compound, space group, system, method, computed E_g [eV]
Pt2NiCu3, C2/m, "(100) surface, 3.9 Å film", DFT-r2SCAN, 0.00